Computed values

1. Rb2MgCl2Br2 (space group I4/mmm): optPBE-vdW average electron effective mass 0.38 m0
2. LuSbO₄ (space group P2/c): r2SCAN average electron effective mass 0.40 m0
3. Sc₂Se₂S (space group R3m): sX-LDA average electron effective mass 0.61 m0
4. AsS₃F (space group Pc), in the unit cell of PS₃F: rev-vdW-DF2 average electron effective mass 0.55 m0
5. ordered CrS₁.₅Se₀.₅ (space group P3m1), -0.5% (0001) biaxial strain: rev-vdW-DF2 average electron effective mass 1.31 m0
6. As2SO2 (space group C2), +4.5% biaxial strain in the (001) plane: r2SCAN+D3(BJ) average electron effective mass 0.88 m0
7. BaSiBr6 (space group Fm-3m): r2SCAN (remark: doubtful) average electron effective mass 0.48 m0
8. Cd₃Zn₃Se₅Te (space group P3m1), +1.6% (0001) biaxial strain: WC average electron effective mass 0.07 m0